Simulation summary

Q: What does r²SCAN+rVV10 give for tetragonal Rb2AgAuCl6 (rubidium silver gold chloride) (space group I4/mmm)?
A: The density of states effective mass for electrons is 2.2 m₀, the effective density of states at the conduction band edge at 300 K is 8.1e+19 cm^-3, the splitting between the lowest and second-lowest conduction bands is 3.50 eV, the hole mass is 0.51 m₀, the hole DOS effective mass is 1.5 m₀ and the N_v at 300 K is 4.4e+19 cm^-3.